Computed values

Ca5CuO6 [C2/m, #12], (111) slab, terminated by Ca2O2 over CaCuO2 by r2SCAN → surface energy 0.9 J/m2
HoS [Fm-3m, #225], (100) slab, terminated by HoS over HoS by r2SCAN → surface energy 0.7 J/m2
Mg2Ge3O8 [C2/m, #12], (110) slab, terminated by O over O and Mg by r2SCAN → surface energy 1.4 J/m2
NaBr·2H2O [P2_1/c, #14], (010) slab, terminated by H (out of HO) over O (out of HO) and H by r2SCAN+rVV10 → surface energy 0.3 J/m2
L12 YPt3 [Pm-3m], (100) surface, ending in half a plane of Pt over YPt by r2SCAN → surface energy 2.0 J/m2
BaAgSeF [P4/nmm, #129], (101) slab, terminated by Ba over AgF by r2SCAN → surface energy 0.6 J/m2
CoAuS2 [R-3m], (01-12) surface, ending in S over CoAu by r2SCAN → surface energy 0.6 J/m2
MgNi2O3(O2) [Cmcm, #63], (010) slab, terminated by MgO2 over O by r2SCAN → surface energy 0.4 J/m2
YNiIn2 [Cmcm, #63], (010) slab, terminated by Y over 2 In by r2SCAN → surface energy 1.1 J/m2
scheelite-type RbReO4, (101) slab, terminated by Rb over O by r2SCAN → surface energy 0.2 J/m2
SrTaF7 [P2_1/m, #11], (010) slab, terminated by F over F and SrTaF3 by r2SCAN → surface energy 0.3 J/m2
ZrNiSi [Pnma, #62], (001) slab, terminated by Zr over Si by r2SCAN → surface energy 2.6 J/m2
BaPuO3 [Pnma, #62], (100) slab, terminated by 2 O over BaO by r2SCAN → surface energy 1.0 J/m2
SrCa6Ag2 [C2/m, #12], (010) slab, terminated by SrCa6Ag2 over SrCa6Ag2 by r2SCAN → surface energy 0.6 J/m2
K2Co(CO3)2·4H2O [P2_1/c, #14], (10-1) slab, terminated by 2 H over half a plane of O4H4, O and KC by r2SCAN+U+rVV10 → surface energy 0.4 J/m2
Cr5Se8 [C2/m, #12], (100) slab, terminated by half a plane of Cr over Se by r2SCAN → surface energy 0.6 J/m2